Computed values

Y3Mn2Ge7 [P2/m], neutral Y-on-Mn antisite, 24-atom cell, from the pure elements by DFT-r2SCAN (remark: doubtful) => E$_f$ -0.04 eV
CdHg$_3$ZnS$_5$ [Cm, no. 8], V$_\text{Hg}$ (q = 0) center (site 3 of 3), 30-atom supercell, referenced to the pure elements by DFT-PBEsol => E$_f$ 2.47 eV
TaPO$_5$ [P4/nmm, no. 129], V$_\text{Ta}$ (q = 0) center, 28-atom supercell, referenced to the pure elements by DFT-r2SCAN => E$_f$ 20.47 eV
NaLiTa$_2$S$_4$ [P$\bar{3}$m1, no. 164], V$_\text{Li}$ (q = 0) center, 72-atom supercell, referenced to the pure elements by DFT-PBEsol => E$_f$ 1.47 eV
In$_3$GaPAs$_3$ [P1, no. 1], V$_\text{In}$ (q = 0) center (next to 2 As and 2 P), 32-atom supercell, referenced to the pure elements by MACE-MPA-0+D3(BJ) (machine-learned potential) => E$_f$ 2.32 eV
CrFe$_2$Al [P4/mmm, no. 123], V$_\text{Al}$ (q = 0) center, 32-atom supercell, referenced to the pure elements by BEEF-vdW (remark: doubtful: it includes the strain energy of another functional's geometry) => E$_f$ 3.07 eV
BaPd$_4$BiP$_2$ [P4/mmm, no. 123], V$_\text{P}$ (q = 0) center, 32-atom supercell, referenced to the pure elements by PET-OMat-S (machine-learned potential) => E$_f$ 1.53 eV
YNiZn$_{11}$ [P$\bar{1}$, no. 2], V$_\text{Zn}$ (q = 0) center (next to 10 Zn), 26-atom supercell, referenced to the pure elements by OFR2 (remark: doubtful: it includes the strain energy of another functional's geometry) => E$_f$ 0.80 eV
In$_3$AlAs$_4$ [Amm2, no. 38], V$_\text{As}$ (q = 0) center (next to 2 Al and 2 In), 32-atom supercell, referenced to the pure elements by DFT-PBEsol (remark: doubtful) => E$_f$ 3.01 eV
AsTe2 [P21], neutral Te vacancy (site 1 of 4), 36-atom cell, As-rich by PET-OMat-S+D3(BJ) (machine-learned potential) (remark: doubtful: it relaxed to a cell whose proportions differ from the given one's by over 8%) => E$_f$ 1.27 eV
RhCo$_5$Pt$_2$ [I4/mmm, no. 139], V$_\text{Rh}$ (q = 0) center, 32-atom supercell, referenced to the pure elements by DFT-r2SCAN => E$_f$ 1.65 eV
Pd8Au [I4/mmm], neutral Au-on-Pd antisite (next to 2 Au and 10 Pd), 27-atom cell, Au-rich by DFT-PBEsol => E$_f$ -0.15 eV